DFT results

Sr(OH)2·H2O (Pmc21) was studied in r²SCAN+rVV10, where its calculated band gap equals 5.01 eV. Within r²SCANh, chalcopyrite ZnSnP2 (I-42d) is found to have a calculated band gap of 1.80 eV. As measured, ZnSnP2 (I-42d) has a band gap of 1.66 eV (chalcopyrite, at Γ). Within r²SCAN+U, CoPtRh2O6 (Cmmm) is found to have a calculated band gap of 0.00 eV. Within r²SCAN, CsLa2CuSe6 (C2/m) is found to have a calculated band gap of 0.30 eV. Within HSE, CsLiHgSe2 (I-4m2) is found to have a calculated band gap of 1.73 eV. Within rev-vdW-DF2, AuCl (Cmcm) is found to have a calculated band gap of 1.81 eV. Ba2FeSbO6 (P4/mmm) was studied in r²SCAN, where its calculated band gap equals 1.73 eV. Within HSE, BeAlAsTe (Pca21) is found to have a calculated band gap of 2.54 eV. Within GGA-PBE, BOI (P63/m) is found to have a calculated band gap of 4.15 eV. Within HSE, SrAlSnH (P63mc) is found to have a calculated band gap of 0.64 eV. NaPS3 (P21) was studied in HSE, where its calculated band gap equals 3.82 eV. Ti6Ru5As6 (Amm2) was studied in r²SCAN+rVV10, where its calculated band gap equals 0.00 eV. Within r²SCAN+rVV10, BaS (Cmcm) is found to have a calculated band gap of 2.33 eV. Experimentally, BaS (Fm-3m) has a band gap of 3.78 eV. Cs2CuSbBr6 (P3m1) was studied in HSEsol, where its calculated band gap equals 2.87 eV. KNa2CuO2 (I4mm) was studied in HSE, where its calculated band gap equals 3.34 eV. Pb2Be(BO3)2 (C2) was studied in r²SCAN+rVV10, where its calculated band gap equals 3.48 eV.